First-principles data

Crystal  Space group  Method  Density of states within about 0.4 eV of the Fermi energy [states/eV per atom]  Spin polarization near E$_{F}$ [%]  Largest on-site spin moment [μ_B]
CoTl$_{3}$  P4$_{2}$/mnm  PBE  0.552  -4.37  0.992